Simulation summary

- Ge2In3Sb3Sn in R3, no. 146: vdW-DF3-opt1 density of electronic states g(E) within roughly 0.4 eV on either side of the Fermi level 0.381 states/eV per atom, formation energy referenced to the P3m1 phases of InSnSb and InGeSb 6.693 meV atom⁻¹